ordered Ni2Ge0.5Si0.5 (Pmc21), ε_biax = -2.4% in the (100) plane | PET-OMat-S (machine-learned potential) | volume 11.2 Å³ per atom
Cd7Pb (P4/mmm) | PET-OMat-S (machine-learned potential) | volume 24.4 Å³ per atom
YSc2Al2N5 (R3m), +1.5% biaxial strain in the (10-10) plane | MACE-MPA-0+D3(BJ) (machine-learned potential) | volume 10.9 Å³ per atom
In3GaAl2N6 (Cm) | PET-OMat-S (machine-learned potential) | volume 13.5 Å³ per atom